First-principles data

TaB (tantalum monoboride) (Cmcm), (111) facet / DFT (PBEsol) / surface formation energy: 3.52 J/m²
Ni₄SiTe₇ (0001) (P3m1), NSP calculation / DFT (r2SCAN) / surface formation energy: 0.12 J/m²
Cu₂NiIn (021) (Cmcm), NSP calculation / DFT (r2SCAN) / surface formation energy: 1.34 J/m²
Al₂SiO₅ (101̄) (C2/m) / DFT (r2SCAN) / surface formation energy: 0.82 J/m²
Ni₅Ge₃ (0001) (R3̄m), NSP calculation / DFT (r2SCAN) / surface formation energy: 0.67 J/m²
CdBe₂S₃ (310) (Cmc2₁) / r²SCAN+rVV10 / surface formation energy: 0.68 J/m²
Rh₂WO₆ (21̄1̄2) (P3̄1m) / DFT (PBEsol) / surface formation energy: 1.62 J/m²
La₂Pd₁₂P₇ (202̄1) (P6̄) / r²SCAN+rVV10 / surface formation energy: 1.31 J/m²
NaLiBi₂Te₂Se₂ (011̄8) (R3̄m) / r²SCAN+rVV10 / surface formation energy: 0.39 J/m²
ZrMnAl (113) (Cmcm) / DFT (r2SCAN) / surface formation energy: 1.92 J/m²
ZnBeSi₂N₄ (210) (Pc) / DFT (r2SCAN) / surface formation energy: 2.29 J/m²
Y₂PdSn₆ (130) (Cmmm) / DFT (r2SCAN) / surface formation energy: 0.81 J/m²